Calculated properties

compound  symmetry  functional  remark  mixing energy relative to In3GaSe3S and In3GaSe3Te in the P3m1 structure [meV atom⁻¹]
In9Ga3Se9TeS2  P31m  DFT (LDA)  doubtful: it includes the strain energy of another functional's geometry  -4.429